Calculated properties

Formula & Case & Method & Remark & Initial-state O 1s binding-energy shift (relative to its element's mean in the defect-free film) [eV] & Initial-state O 1s binding-energy shift (relative to the same atom without the defect) [eV] \\
\hline
low-density a-InGaZnO4 model with ρ = 5.24 g·cm⁻³ & O atom (bonded to 2 In and 1 Ga; 3.77 Å from the defect) at an O vacancy holding two H (charge +2; as one H on metal and a hydroxyl; the missing O was bonded to 2 Ga and 1 Zn; nearest metals Ga at 1.7 Å, Ga at 1.9 Å, In at 4.0 Å, Ga at 4.0 Å and Zn at 4.2 Å) & DFT-r2SCAN & not checked against measurements; a learned potential made the glass; without the cell's charged background, about 0.2 eV higher per unit of positive charge; with the core hole its sign may differ & 0.23 & 0.13 \\